At the optB88-vdW//r2SCAN+rVV10 level, the reaction Ge-H* + MoO2Cl2 → Ge-MoO2Cl* + HCl on Si₀.₅Ge₀.₅(100) with OH on each dimer's Si and H on its Ge, on alternate sides of the row (1.22 nm² cell) (remark: not checked against measurements; one random arrangement of the alloy; other bonds change too) shows a final-state energy with products adsorbed, relative to reactants at infinite separation of -0.29 eV, a ΔE, separated reactants → separated products of 0.24 eV and a desorption energy E_des of the gas-phase product of 0.53 eV. According to r2SCAN+rVV10, the reaction O-H* + Ni(dmap)2 → O-Ni(dmap)* + Hdmap (Ni(dmap)2 = bis(1-dimethylamino-2-propoxo)nickel) at a full inhibitor layer of (dimethylamino)trimethylsilane (bound by SiMe3(NMe2) + H* → SiC3H9* + C2H7N; 0.7 per nm²) on SiOCH model surface of methylated a-SiO₂ (2.8 Si-CH₃/nm², 1.4 OH/nm²) (1.45 nm² cell) (remark: not checked against measurements; one patch of a glass that a learned potential made; the slab may have a lower form) has a final-state energy with products adsorbed, relative to reactants at infinite separation of -0.14 eV and a ΔE, separated reactants → separated products of 0.87 eV. At the rev-vdW-DF2//r2SCAN+rVV10 level, the reaction Mo(CO)6 → Mo(CO)5* + CO at a full inhibitor layer of octylphosphonic acid (bound by OctPO3H2 → OctPO3H2*; 4.5 per nm²), less one molecule per cell, on amorphous Al₂O₃ surface with an OH density of 7.2 nm⁻² (1.11 nm² cell) (remark: not checked against measurements; one patch of a glass that a learned potential made; the reference layer relaxed to a lower form; the slab has a lower form) shows a final-state energy with products adsorbed, relative to reactants at infinite separation of 1.53 eV. According to optB88-vdW//r2SCAN+rVV10, the reaction Hf(NMe2)4 → HfC8H24N4(H)* (in which the surface's O-H bond parts, with what it took from the surface in brackets; Hf(NMe2)4 = tetrakis(dimethylamido)hafnium) at a full inhibitor layer of 1-hexyne (bound by BuCCH + OH* → C6H9* + H2O; 5.0 per nm²), less one molecule per cell, on amorphous HfO₂ surface with an OH density of 6.7 nm⁻² (1.19 nm² cell) (remark: not checked against measurements; one patch of a glass that a learned potential made) has a final-state energy with products adsorbed, relative to reactants at infinite separation of -1.09 eV. According to optB88-vdW//r2SCAN+rVV10, the reaction [C6H5N]H* + NiCp2 → [C6H5N]Ni(C5H5)* + CpH (NiCp2 = bis(cyclopentadienyl)nickel) at a full inhibitor layer of aniline (bound by aniline → C6H6N* + ½ H2; 1.9 per nm²), less one molecule per cell, on clean Ru(0001) (1.57 nm² cell) (remark: not checked against measurements; a spectator ligand has slipped on or left its metal) has a final-state energy with products adsorbed, relative to reactants at infinite separation of -1.39 eV. According to r2SCAN+rVV10, the reaction C4H10O3P* + H2 → BuPO3H2 + H* at a full inhibitor layer of butylphosphonic acid (bound by BuPO3H2 + H* → PC4H10O3* + H2; 5.1 per nm²) on Si(100)-(2×1), with one H on each dimer atom (1.18 nm² cell) (remark: this method missed its lab check on layers' densities and losses) has a ΔE, separated reactants → separated products of 1.71 eV. According to rev-vdW-DF2//r2SCAN+rVV10, the reaction [C4H9S]* + GaCl3 → Cl* + [C4H9S]GaCl2 at a full inhibitor layer of butanethiol (bound by BuSH → C4H9S* + ½ H2; 5.6 per nm²), less one molecule per cell, on clean (100)-oriented TiN surface (1.78 nm² cell) (remark: not checked against measurements; in the adsorbed product the ligand only bridges to the surface; the reference layer relaxed to a lower form) has a final-state energy with products adsorbed, relative to reactants at infinite separation of -0.97 eV. According to r2SCAN+rVV10, the reaction MoCl5 → MoCl4* + Cl* at a full inhibitor layer of aniline (bound by aniline → C6H6N* + ½ H2; 3.9 per nm²) on clean Cu(100) (1.01 nm² cell) (remark: not checked against measurements; the inhibitors move aside, over an unknown barrier) has a final-state energy with products adsorbed, relative to reactants at infinite separation of -1.90 eV. According to optB88-vdW//r2SCAN+rVV10, the reaction [C6H6N]* + MoO2Cl2 → Cl* + [C6H6N]MoO2Cl at a full inhibitor layer of aniline (bound by aniline → C6H6N* + ½ H2; 3.9 per nm²), less one molecule per cell, on (2×1)-O/Mo(110) with 1/2 ML of O at 3-fold sites (1.82 nm² cell) (remark: not checked against measurements) has a ΔE, separated reactants → separated products of 0.55 eV. At the r2SCAN+rVV10 level, the reaction [C2H5O]* + MoO2Cl2 → Cl* + [C2H5O]MoO2Cl* at a full inhibitor layer of ethanol (bound by EtOH → C2H5O* + ½ H2; 6.7 per nm²), less one molecule per cell, on clean W(110) (1.48 nm² cell) (remark: not checked against measurements; other bonds change too; the reference layer relaxed to a lower form) shows a final-state energy with products adsorbed, relative to reactants at infinite separation of -4.67 eV and a ΔE, separated reactants → separated products of -0.54 eV. At the rev-vdW-DF2//r2SCAN+rVV10 level, the reaction Si-H* + Hf(OtBu)4 → Si-OtBu* + HfH(OtBu)3 (Hf(OtBu)4 = tetrakis(tert-butoxo)hafnium) on hydrogen-terminated 4H-SiC(0001) surface with one H bonded to each topmost Si (1.56 nm² cell) (remark: not checked against measurements; on the hexagonally stacked one of this polytype's two terraces) shows a final-state energy with products adsorbed, relative to reactants at infinite separation of 0.10 eV, a ΔE, separated reactants → separated products of 0.73 eV and a desorption energy E_des of the gas-phase product of 0.63 eV. According to rev-vdW-DF2//r2SCAN+rVV10, the reaction Ru(acac)3 → Ru(acac)2* + acac* (Ru(acac)3 = tris(acetylacetonato)ruthenium) on clean Co(0001) (1.47 nm² cell) (remark: not checked against measurements) has a reaction energy from the separated reactants to the adsorbed products, with the surface annealed of -2.81 eV.